Calculated properties

Crystal  Space group  Functional  Result
intermetallic Ta7Mn6  No. 166  r²SCAN  sizes of spin moments (with spin-orbit coupling, Mn) 2.54 μB
intermetallic CoRh6Pt  No. 12  r²SCAN  sizes of spin moments (with spin-orbit coupling, Co) 2.23 μB
rubidium platinum phosphide (Rb4PtP2)  No. 166  r2SCAN+rVV10  sizes of spin moments (with spin-orbit coupling, Pt) 0.46 μB; sizes of spin moments (with spin-orbit coupling, P) 0.21 μB
Ru7IrO16  Immm  r²SCAN  sizes of spin moments (with spin-orbit coupling, Ru) 0.69 μB; sizes of spin moments (with spin-orbit coupling, Ir) 0.19 μB; net spin moment (with spin-orbit coupling) 0.69 μB per formula unit